Computed values

4H-CSi, Cd on the Si site, 4H polytype, charge +1, spin 3/2, on the hexagonal site of Si, about C3v symmetry, nucleus: C with 4 Si at 1.88 to 1.89 Å, 2.88 Å from the atom with the most spin, mean of 3 alike, the lower in isotropic coupling's size of 2 such; HSE06 hybrid DFT; ¹³C Fermi contact term a: 3.38 MHz; dipolar ¹³C hyperfine coupling constant T (A∥ = a_iso + 2T): 1.62 MHz; Voronoi spin population of the atom: 0.043 electrons; integrated s spin density inside the atomic PAW sphere: 0.002 electrons; N_p↑ − N_p↓ in the atom's PAW sphere: 0.025 electrons